4H-SiC [P6$_3$mc], molybdenum replacing carbon, 4H, C h-site, q = 0, off-site relaxed Mo, akin to an interstitial plus adjacent vacancy, n$_{def}$ = 1 × 10^20 cm^-3, directional average
functional: r2SCAN + T-matrix and Boltzmann transport
remark: this method missed its lab check
lattice thermal conductivity at 200 K: 220 W/(m K)
lattice thermal conductivity at 400 K: 103 W/(m K)
lattice thermal conductivity at 600 K: 72.8 W/(m K)